Crystal, Symmetry, Method, Calculated least direct gap with spin-orbit coupling [eV]
Tl2Pd3PtS6, "P-3m1, no. 164", r2SCAN, 1.19
Cu2ZrTeSe2, C2/m, r2SCAN, 0.34
YSb3Te6, "P21/m, no. 11", r2SCAN+rVV10, 0.47
KAuThTe3, "Cmcm, no. 63", r2SCAN+rVV10, 1.18